Computed values

Ba₂CuAgN (space group P4/mmm, tetragonal) / WC / average DOS within approximately ±0.2 eV of the Fermi level 0.535 states/eV per atom
Y₄ZnSi₃ (space group P4/mmm, tetragonal) / PBEsol / ΔH_f -0.52 eV/atom